Computed values

Calculations on MnFe2SiGe (Pmm2, #25) with HSEsol (remark: doubtful: it includes the strain energy of another functional's geometry) yield a configurational energy (P2/m ordering taken as zero) of -0.966 meV/atom.

Calculations on LaY2ScP4 (Cmmm, #65) with DFT (r2SCAN) yield a configurational energy (P2/m ordering taken as zero) of -34.30 meV/atom.

Calculations on La4Ge2SSe (Imma) (Imma order with 46% unlike pairs) with r2SCAN+SOC (remark: doubtful: it includes the strain energy of another functional's geometry) yield a configurational energy (P2/m ordering taken as zero) of 0.032 meV/atom.

Calculations on Pb4SSe2Te (Imma, #74) (Imma order with 46% unlike pairs) with DFT (r2SCAN) yield a configurational energy (P2/m ordering taken as zero) of -0.012 meV/atom.